Calculated properties

La2PI2 [P-3m1, trigonal] was studied in r2SCAN+rVV10, where its atomic volume equals 35.3 A^3/atom.
TiSe5 [Cmcm, orthorhombic] was studied in r2SCAN+rVV10, where its shear modulus of elasticity equals 16.2 GPa, its E-modulus equals 41.5 GPa, its Poisson's ratio σ equals 0.28, its mass per unit volume equals 5.03 g/cm^3, its bulk modulus −V(∂P/∂V) equals 26.1 GPa and its universal anisotropy index A^U equals 16.
Mo2CoB2 [Immm] was studied in r2SCAN meta-GGA, where its volume-normalized absorption cross section of a small nanosphere in water (400–700 nm) equals 11 μm²/μm³ and its volume-normalized absorption cross section of a small nanosphere in water (700–1350 nm) equals 3.8 μm²/μm³.
Within r2SCAN meta-GGA, Ti2NiSi2 [C2/m, monoclinic] is found to have a shear modulus of elasticity of 79.1 GPa, an E-modulus of 206 GPa, a Poisson's ratio σ of 0.30, a mass per unit volume of 5.06 g/cm^3, a bulk modulus −V(∂P/∂V) of 171 GPa and a universal anisotropy index A^U of 0.64.
Ag2HfF6 [C2/c, monoclinic] was studied in HSE06 hybrid DFT, where its computed smallest valence-to-conduction band separation at the same k-point equals 4.21 eV, its computed electronic band gap E_g with SOC included equals 4.08 eV and its computed min. direct gap (incl. SOC) equals 4.12 eV.
CaScAu4Al2 [R-3m, rhombohedral] was studied in r2SCAN meta-GGA, where its PDOS(E_F) of calcium 3d orbitals per eV per atom of Ca equals 0.32, its PDOS(E_F) of scandium 3d orbitals per eV per atom of Sc equals 0.79, its PDOS(E_F) of gold 5d orbitals per eV per atom of Au equals 0.076 and its PDOS(E_F) of aluminum 3p orbitals per eV per atom of Al equals 0.41.
Ti6Mn5Au [Immm, orthorhombic] was studied in r2SCAN meta-GGA, where its average Ti Bader charge equals 1.09 e, its average Mn Bader charge equals -0.91 e and its average Au Bader charge equals -1.95 e.
Within r2SCAN meta-GGA, Fr2Np2O7 [C2/m] is found to have a C11 of 154 GPa, a C12 of 67.6 GPa, a C13 of 25.3 GPa, a C22 of 113 GPa, a C23 of 21.7 GPa and a C33 of 50.4 GPa.
Within r2SCAN meta-GGA, CaPd2Zn3 [Cmcm, orthorhombic] is found to have a real part of the dielectric function at 633 nm of -7.4 and an ε″(633 nm) of 12.
CdH2P2O7 [C2/c, monoclinic] was studied in r2SCAN meta-GGA, where its b-axis hole mass m_h,b equals 7.6 mₑ, its hole band mass in a direction inclined at 12° to [100] equals 9.5 mₑ and its hole effective mass at 12° from the c* axis equals 19 mₑ.
Within r2SCAN meta-GGA, V2Cu3Sb4 [P63/mmc] is found to have a N(E_F) with SOC of 0.29 per eV per atom.
RhP3 [Im-3] was studied in r2SCAN meta-GGA, where its threshold photon energy ħω_ib for interband absorption equals 1.32 eV, its solar absorptance at zero transmittance equals 59 %, its visible light transmittance of a 10 nm film equals 32 % and its average interband contribution to Im(ε) in the 800–2500 nm range equals 0.56.
Within r2SCAN meta-GGA, Np-237 Moessbauer spectrometry of sodium dineptunate (Na2Np2O7) [P21/c, monoclinic] is found to have a δ_IS (Np, rel. to NpAl2) of -55 mm/s.
K2IF [P4/nmm, tetragonal] was studied in r2SCAN+rVV10, where its per-atom electron population of the occupied K(3p) states equals 6.0, its occupied K 3p band centre relative to the VBM equals -11.46 eV, its per-atom electron population of the occupied I(5p) states equals 5.7, its occupied I 5p band centre relative to the VBM equals -0.40 eV, its per-atom electron population of the occupied F(2p) states equals 5.9 and its occupied F 2p band centre relative to the VBM equals -1.54 eV.
RbCrP2Se6S [C2, monoclinic] was studied in r2SCAN+rVV10, where its largest magnetic moment from the spin density integrated over an atomic sphere equals 2.84 μB.
Within r2SCAN meta-GGA, TaMo3 [Cmmm, orthorhombic] is found to have an imaginary dielectric function ε_2 (interband only) at 3 eV of 22 and an imaginary dielectric function ε_2 (interband only) at 5 eV of 19.